Computed values

Compound, Space group, System, Method, Result, experimental value
CoFe, "Cmmm, no. 65", -, PBE, magnetic moment 2.17 μB per atom, CoFe (Pm-3m): saturation moment per atom = 2.5 μB (0 K)
RbCdSb, "P4/nmm, no. 129", biaxially strained by +2.4% in the (001) plane, PET-OMAD-S+D3(BJ) (machine-learned potential), "energy relative to the unstrained cell 5.271 meV/atom; mean in-plane stress, positive in tension 1.094 GPa", -
HTaS₃, "R3m, no. 160", under 2 GPa pressure, PBEsol, computed band gap 0.00 eV, -
TaW6, C2/m, -, r2SCAN, lattice constant a 10.08 Å; lattice constant b 3.182 Å; lattice constant c 7.122 Å; density 18.86 g/cm³; mean distance to the nearest neighbour 2.740 Å; β of the conventional cell 98.12 °, -
GeGa₄Te₇, "P3̄m1, no. 164", -, rVV10, density 6.078 g/cm³; mean distance to the nearest neighbour 2.861 Å; lattice constant a 4.177 Å; lattice constant c 22.51 Å; mean distance from the Ga site to its 6 nearest neighbours 2.944 Å, -
Th₂In, "I4/mcm, no. 140", -, PBEsol, density of states within about 0.2 eV of the Fermi level 0.992 states/eV per atom, -
As₂Sb₂SeTe₅, "Pm, no. 6", biaxially strained by -0.5% in the (001) plane, PBE+D3(BJ), volume 28.3 Å³ per atom, -
InAlSb₂, "P4̄m2, no. 115", -, PBE+D4, electron effective mass 0.04 electron masses, -